Simulation summary

Ta2MnSi3 (P63/mmc) / r2SCAN meta-GGA / formation energy from the elements -0.45 eV per atom
CdPd3H (Pm-3m) / r2SCAN meta-GGA / formation energy from the elements -0.31 eV per atom
Hg2CuCs3F9 (C2/m) / r2SCAN meta-GGA / formation energy from the elements -2.24 eV per atom
Cu3Ni2La2 (C2/m) / r2SCAN meta-GGA / formation energy from the elements -0.19 eV per atom
ZnRh4Sr2As3 (P-4m2) / r2SCAN meta-GGA / formation energy from the elements -0.81 eV per atom
C13H18O2S5 (C2/c) / r2SCAN+rVV10 / formation energy from the elements -0.15 eV per atom
Cd2As2PI (C2/c) / r2SCAN+rVV10 / formation energy from the elements -0.29 eV per atom
TaPtNiO6 (P42nm) / r2SCAN+U / formation energy from the elements -1.73 eV per atom